DFT results

formula; system; theory; remark; log10 of the vapor pressure in Pa (25 °C); log10 of the vapor pressure in Pa (50 °C); log10 of the vapor pressure in Pa (100 °C); log10 of the vapor pressure in Pa (150 °C); sublimation temperature at a vapor pressure of 1 Torr [K]
solid B3N3H3Br3 (SMILES BrB1NB(Br)NB(Br)N1); orthorhombic molecular crystal, Pnma (No. 62), Z = 4; PBE0-D4//rev-vdW-DF2; "the same calculation in rev-vdW-DF2 missed its lab check on differences between like compounds; melting and decomposition are ignored"; -1.2; 0.0; 1.9; 3.4; 379